compound, symmetry, system, functional, average volume per atom [A^3/atom]
ordered Si0.5Ge0.5, #156, under 4 GPa, DFT (LDA), 20
LaO6Pb2Ta, #12, +1.2% (001) biaxial strain, DFT-r2SCAN, 16